First-principles data

According to N12, Pb substituting for Mo (15-fold site) in Mo4Ni3 (space group Cmmm) (1 in 16) has a density of states within about 0.4 eV of the Fermi level of 1.148 states/eV per atom.
According to r2SCAN+D3(BJ), InAlS2Se (space group Cmc21) has an electron effective mass of 0.30 m_e.
At the rVV10 level, a neutral Ti-site vacancy in TiClI<sub>2</sub> (space group #40) (32-atom simulation cell, with respect to the elemental phases) (remark: doubtful) shows a formation energy of 1.9 eV.
According to HSE06, a B dopant on a N site (site 3 of 3) in Ti<sub>6</sub>CN<sub>5</sub> (space group #164) (1 in every 20 substituted) has a density of states within about 0.4 eV of the Fermi level of 0.299 states/eV per atom.
According to r2SCAN, a Pb dopant on a Zn site in chalcopyrite ZnGeP<sub>2</sub> (space group #122) (1 in every 8 substituted) has a substitution energy of 3.0 eV.
At the PBEsol level, the (001) facet of Sc<sub>3</sub>Se<sub>2</sub>S (space group #71) (5.7 Å thick film) shows a density of states within about 0.2 eV of the Fermi level of 0.576 states/eV per atom.
At the HSE06 level, the (0001) surface of Cu2Sn3 (space group P63/mmc) (18.8 Å film) shows a work function of 4.3 eV.
At the LDA level, the (11-20) facet of SrPtSb (space group #187) (9.0 Å thick film) shows a density of states within about 0.2 eV of the Fermi level of 0.730 states/eV per atom.
At the r2SCAN+rVV10 level, α-Sr2VO4 (space group I4/mmm) shows a density of states within about 0.2 eV of the Fermi level of 0.291 states/eV per atom, a spin polarisation near the Fermi level of 97.82 % and a largest spin moment on one atom of 0.996 μB.
According to HSE06, the (11-20) facet of BeZnS<sub>2</sub> (space group #8) (5.4 Å thick film) has a calculated band gap of 3.5 eV.
According to HISS, a freestanding sheet of Sn<sub>2</sub>S<sub>3</sub>Se has a calculated widest gap near the Fermi level of 2.333 eV and a calculated gap between filled and empty levels of 2.333 eV.
At the r2SCAN level, Tl substituting for Hg (site 1 of 3) in Cd2Hg5Te7 (space group I-4m2) (1 in 10) (remark: doubtful) shows a substitution energy of 0.3 eV.
At the rVV10 level, a sheet of CaTlI3 (space group P21/m) (2 layers) shows an electron affinity of 2.9 eV.
According to r2SCAN, Pd substituting for Zn in Cu2ZnSnS4 (space group I-4) (1 in 4) has a lattice constant a of 5.410 Å, a lattice constant c of 10.86 Å, a mean distance from the doped site to its 4 nearest neighbours of 2.379 Å and a change in volume per atom of 0.145 %.
At the HSE06 level, Ge substituting for Al (site 1 of 3) in Ru2Ni3PtAl6 (space group P4/mmm) (16.7% Ge) shows a density of states within about 0.4 eV of the Fermi level of 0.271 states/eV per atom.
According to LDA+U, the (100) surface of ScTiTaO6 (space group P42nm) (9.4 Å film) has a calculated smallest direct gap of 2.892 eV.
According to PBEsol, the (0001) facet of Ag<sub>6</sub>Al (space group #148) (4.7 Å thick film) has a calculated band gap of 0.0 eV.
According to PBEsol, LaCuAuGe<sub>2</sub> (space group #119) has a formation energy of -0.6 eV/atom.
According to r2SCAN, the (100) facet of EuZn<sub>2</sub>Sn<sub>2</sub> (space group #129) (9.1 Å thick film) has a density of states within about 0.2 eV of the Fermi level of 0.458 states/eV per atom, a spin polarisation near the Fermi level of 47.44 % and a largest spin moment on one atom of 6.968 μB.
At the HSE12 level, Mg<sub>4</sub>Ni<sub>2</sub>PdCu (space group #12) shows a calculated band gap of 0.0 eV.
According to rMS-RPBEl, a Cr dopant on an Au site in A15 Ta<sub>3</sub>Au (space group #223) (1 in every 8 substituted) (remark: doubtful: it includes the strain energy of another functional's geometry) has a substitution energy of 0.0 eV.
According to r2SCAN, neutral interstitial Ca in Ca<sub>8</sub>PdAu<sub>5</sub> (space group #82) (28-atom host supercell) has a density of states within about 0.4 eV of the Fermi level of 0.541 states/eV per atom.
At the PBEsol level, a Mg dopant on a Bi site in zircon-type BiVO<sub>4</sub> (1 in every 6 substituted) shows a substitution energy of -0.4 eV.
At the Stillinger-Weber (force field) level, Zn<sub>3</sub>TeSe<sub>2</sub> (space group #24) shows a transverse speed of sound in a polycrystal of 2.052 km/s and an elastic Debye temperature of 240.7 K.